Computed values

| Formula | Case | Theory | Remark | Bader charge of the reacting Mo atom at the transition state [e] | Bader charge of the reacting O atom at the transition state [e] | Bader charge of the reacting Hf atom at the transition state [e] | Bader charge of the reacting Cl atom at the transition state [e] |
|---|---|---|---|---|---|---|---|
| bare Mo(110) slab | reaction [C2H5O]* + HfCl4 → Cl* + [C2H5O]HfCl3 at a full inhibitor layer of ethanol (bound by EtOH → C2H5O* + ½ H2; 5.9 per nm²), less one molecule per cell,, cell footprint 1.54 nm² | r2SCAN+rVV10 | the reference layer relaxed to a lower form | -0.03 | -1.19 | 1.97 | -0.67 |